Computed values

* NaYbF4 [P1]: r2SCAN meta-GGA energy offset to the valence-band maximum of the other spin channel 0.98 eV